1. beta-Si3N4, point defect Zn_{Si}, charge -1, spin 1/2, about Cs symmetry, nucleus: N with 3 Si at 1.73 to 1.77 Å, 2.85 Å from the atom with the most spin, mean of 2 alike: r²SCAN on HSE06 geometries ¹⁴N nuclear quadrupole coupling constant -1.58 MHz, spin-up minus spin-down electron count in the atom's Voronoi cell 0.078 electrons